Computed values

* cubic Y2O3 (Ia-3), F on O's site next to Ge on Y's site, charge -1, spin 1/2, on the Y site with 6 O at a mean 2.28 Å, about C1 symmetry, nucleus: Ge with 2 O at 1.89 to 1.92 Å, part of the defect and with the most spin: HSE06 hybrid DFT (remark: the isotropic part lacks core polarization) isotropic ⁷³Ge hyperfine constant -57.5 MHz, ⁷³Ge dipolar hyperfine constant T (A∥ = a_iso + 2T) -28.8 MHz
* Ge-I, substitutional Ru, at the measured lattice, charge -1, spin 1/2, about C3v symmetry, nucleus: Ge with 4 Ge at 2.44 to 2.45 Å, 7.94 Å from the atom with the most spin, mean of 3 alike: r²SCAN on HSE06 geometries (remark: sensitive to the k-mesh; rough, as it's sensitive to the k-mesh; the isotropic part lacks core polarization) isotropic ⁷³Ge hyperfine constant -14.2 MHz, ⁷³Ge dipolar hyperfine constant T (A∥ = a_iso + 2T) -0.39 MHz
* α-quartz GeO2, missing O atom neighboring a Hf atom occupying a Ge lattice site, charge +1, spin 1/2, about C1 symmetry, nucleus: Ge with 4 O at 1.73 to 1.75 Å, 3.19 Å from the atom with the most spin: PBEsol on HSE06 geometries (remark: this charge is never the stable one; the isotropic part lacks core polarization) isotropic ⁷³Ge hyperfine constant -30.7 MHz, ⁷³Ge dipolar hyperfine constant T (A∥ = a_iso + 2T) -1.12 MHz
* zinc-blende SiGe (F-43m, cubic), F interstitial neighboring a B atom occupying a Ge lattice site, an ordered alloy, charge -1, spin 1/2, about Cs symmetry, nucleus: Ge with 1 F at 2.24 Å and 3 Si at 2.35 to 2.36 Å, with the most spin: r²SCAN on HSE06 geometries (remark: this charge is never the stable one; probably depends on the cell's size; the isotropic part lacks core polarization) isotropic ⁷³Ge hyperfine constant -61.9 MHz, ⁷³Ge dipolar hyperfine constant T (A∥ = a_iso + 2T) -16.1 MHz